Compound  Case  Functional  Remark  Result
surface reaction MoOCl4_ads → MoCl4_ads + O_ads on Mo(110) with 14.3 × 10¹⁴ cm⁻² of preadsorbed Zn  1.12 nm² cell  harmonic transition-state theory on rev-vdW-DF2  this method missed its lab check on clean surfaces' barriers; only an estimate, as no saddle converged; may be too fast, as any rise to the separated fragments isn't counted  log10 of the forward rate constant in s⁻¹ (200 °C) -4.3; log10 of the forward rate constant in s⁻¹ (300 °C) -1.3; log10 of the forward rate constant in s⁻¹ (400 °C) 0.8; log10 of the reaction probability per collision from the gas (300 °C) 0.0
the reaction BHCl2* → BHCl* + Cl* on Rh(100)  -  harmonic transition-state theory on RPBE//rev-vdW-DF2  further bonds break past the saddle  log10 of the forward rate constant in s⁻¹ (200 °C) 12.7; log10 of the forward rate constant in s⁻¹ (300 °C) 12.7; log10 of the forward rate constant in s⁻¹ (400 °C) 12.7; log10 of the backward rate constant in s⁻¹ (300 °C, per site at unit coverages) 10.3; log10 of the reaction probability per collision from the gas (300 °C) 0.0